DFT results

Ga3MnLa3Ge2 [P-62m]; HSE06 (remark: not the ground state; doubtful: it includes the strain energy of another functional's geometry); formation energy: -0.66 eV per atom
InCu6Au [P-6m2]; r2SCAN; lattice constant a: 5.369 Å; lattice constant c: 4.309 Å
Sn3Ti2S4Se6 [Cm], two-dimensional crystal, 2-layer; r2SCAN-L (remark: doubtful); electron affinity: 5.47 eV
InSrP [P4/nmm], (100) face, 10.7 Å thick film; HSE12; density of states within about 0.2 eV of the Fermi level: 0.179 states/eV per atom